Calculated properties

Calculations on ScTa<sub>2</sub>Ru<sub>3</sub> [P4/mmm, No. 123] with r2SCAN yield a formation enthalpy of -0.58 eV atom⁻¹. With PBEsol, we obtain for AuRhO<sub>2</sub> [P6<sub>3</sub>/mmc, No. 194] a lowest optical phonon frequency at Γ (imaginary shown as negative) of 44.36 cm-1. Calculations on HPbOI [C2/m, No. 12] with r2SCAN+rVV10 yield a calculated E<sub>gap</sub> of 2.61 eV. Calculations on La<sub>2</sub>CdO<sub>2</sub> [I4/mmm, No. 139] with PBEsol yield a mass per unit volume of 6.335 g/cm^3, a mean nearest-neighbor separation of 2.612 angstrom, a unit cell dimension a of 4.136 angstrom, a length of lattice vector c of 12.94 angstrom and a mean bond length between the Cd site and its 22 nearest neighbours of 3.852 angstrom.